With r²SCAN+rVV10, we obtain for the reaction nPrCOOH → C4H7O2* + H* (by O-H scission, opening one of the surface's Si-O bonds; nPrCOOH = butanoic acid) on amorphous SiO2 with 4.1 OH per nm² (1.45 nm² cell) (remark: one patch of a glass that a learned potential made; the slab has a lower form) a Bader charge of the reacting Si atom at the transition state of 3.37 e and a Bader charge of the reacting H atom at the transition state of 0.66 e.